Computed values

PET-OMAD-S (machine-learned potential) run on AgCuS (silver copper sulfide) (space group Pnma, No. 62) finished: formation enthalpy = -0.12 eV per atom
LDA run on BaSrTi2O6 (BST50) (space group P4mm, No. 99), neutral titanium vacancy (6-fold site), 40 atoms/cell (remark: doubtful: the moment doesn't fit the electron count, so bands are partly filled on this k-mesh) finished: net magnetic moment of the simulation cell (spin only) = 2.65 μ_B, highest spin moment of any atom = 0.317 μ_B